isolated TiO2(112) slab of 2 cation layers cleaved from bulk anatase (I41/amd), before adsorption by HSE06 on r2SCAN+rVV10 geometries (remark: not checked against measurements; the film left that phase as it relaxed, and what it became depends on the search; these methods wrongly put other TiO2 phases below rutile) -> energy relative to the bulk rutile (P42/mnm) phase 469.0 meV per cation